crystal  space group  method  E_form [eV per atom]
Y2PtAs2  P63mc, #186  r2SCAN meta-GGA  -1.5
TiTa3Mo2  P4/mmm, #123  r2SCAN meta-GGA  -0.1
La3Al2Ge4  C2/m, #12  r2SCAN meta-GGA  -0.7
Zr3Co8Pt  R3m  r2SCAN meta-GGA  -0.3
Sr2NiAuAs2  P-6m2, #187  r2SCAN meta-GGA  -0.9
Ba2PtSn2  C2/m, #12  r2SCAN meta-GGA  -0.8
ordered K0.5Na0.5MnF3  Cm, #8  r2SCAN+U  -3.0
Cs3HoEr2S6  C2/m, #12  r2SCAN+rVV10  -2.2
BaAg3In3  Pmmn  r2SCAN meta-GGA  -0.3
Mg3Ni2Sn2  R-3m, #166  r2SCAN meta-GGA  -0.2
V3Pd13  Amm2, #38  r2SCAN meta-GGA  -0.2
ZnNb2Se4  C2/m, #12  r2SCAN meta-GGA  -0.9